{"formula": "Mg4PtCu", "sg": "I422, #97", "case": "neutral vacancy on the copper sublattice, 48-atom cell", "xc": "HSE", "electronic density of states near the Fermi level (within about 0.4 eV) [states/eV per atom]": 0.339}
{"formula": "LaAlGeO5", "sg": "C2/c, #15", "case": "fluorine substituting for oxygen (3-fold site), 1 in 20", "xc": "r²SCAN-L", "remark": "doubtful: it includes the strain energy of another functional's geometry", "ΔE_sub [eV]": 1.23}
{"formula": "La3RhO7", "sg": "Cmcm, #63", "xc": "HSE", "largest single-site spin moment (m_max) [μ_B]": 1.060}
{"formula": "L11 PtCu", "xc": "HSE", "electronic density of states near the Fermi level (within about 0.4 eV) [states/eV per atom]": 0.302}
{"formula": "Fr2WOCl5(100) slab", "sg": "I4mm, #107", "case": "10.7 Å film", "xc": "HSE", "computed VBM–CBM gap [eV]": 0.00}
{"formula": "ZrMnGe2", "sg": "P4/nmm, #129", "xc": "HISS", "net spin moment [μ_B/atom]": 0.97}
{"formula": "lithium cobalt(II) phosphate", "sg": "C2/c, #15", "case": "neutral cobalt on the lithium site, 42-atom cell", "xc": "GGA-PBEsol", "total spin moment ms of the cell [μ_B]": 20, "largest single-site spin moment (m_max) [μ_B]": 2.507}
{"formula": "BaZrP2(11-20) slab", "sg": "R-3m, #166", "case": "3.9 Å film", "xc": "PET-OMAD-S (machine-learned potential)", "specific surface energy [J/m²]": 0.63}